Computed values

At the PET-OMAD-S (machine-learned potential) level, B2 MgAg (at 10 GPa) shows a longitudinal wave velocity of the polycrystalline aggregate of 4.930 km s⁻¹, a S-wave velocity of the polycrystalline material of 2.428 km s⁻¹ and a Θ_D (elastic) of 323.7 K.
When MgO (Fm-3m) is measured, the longitudinal speed of sound is 9.696 km/s (rock salt, 293 K, Hill average of single-crystal constants, resonance), the transverse speed of sound is 6.051 km/s (rock salt, 298 K, Hill average from single-crystal constants, ultrasonic pulse) and the Debye temperature is 942 K (periclase, 298 K, from elastic constants, from room-temperature elastic data). At the PET-OMat-S+D3(BJ) (machine-learned potential) level, MgO (magnesium oxide) shows a longitudinal wave velocity of the polycrystalline aggregate of 9.554 km s⁻¹, a S-wave velocity of the polycrystalline material of 5.967 km s⁻¹ and a Θ_D (elastic) of 929.5 K.
According to PET-OMAD-S (machine-learned potential), rock-salt scandium arsenide in #225 has a longitudinal wave velocity of the polycrystalline aggregate of 5.598 km s⁻¹, a S-wave velocity of the polycrystalline material of 3.196 km s⁻¹ and a Θ_D (elastic) of 390.7 K.
According to DFT-PBEsol, ordered LiIn0.5Ga0.5Te2 in #82 has a longitudinal wave velocity of the polycrystalline aggregate of 2.996 km s⁻¹, a S-wave velocity of the polycrystalline material of 1.539 km s⁻¹ and a Θ_D (elastic) of 163.5 K.
At the DFT-PBEsol level, CuAu-ordered Ga0.5Al0.5N (+0.8% biaxial strain in the (001) plane) shows a longitudinal wave velocity of the polycrystalline aggregate of 8.461 km s⁻¹, a S-wave velocity of the polycrystalline material of 4.855 km s⁻¹ and a Θ_D (elastic) of 722.0 K.
According to PET-OMAD-S (machine-learned potential), L12 Pt3Sn (at 3 GPa) has a longitudinal wave velocity of the polycrystalline aggregate of 4.042 km s⁻¹, a S-wave velocity of the polycrystalline material of 1.878 km s⁻¹ and a Θ_D (elastic) of 250.8 K.
At the PET-OMAD-S (machine-learned potential) level, NbRu2Ti intermetallic in #225 shows a longitudinal wave velocity of the polycrystalline aggregate of 5.773 km s⁻¹, a S-wave velocity of the polycrystalline material of 2.726 km s⁻¹ and a Θ_D (elastic) of 371.6 K.
At the DFT-PBEsol level, BeZn3S4 in P-43m shows a longitudinal wave velocity of the polycrystalline aggregate of 5.952 km s⁻¹, a S-wave velocity of the polycrystalline material of 3.233 km s⁻¹ and a Θ_D (elastic) of 410.7 K.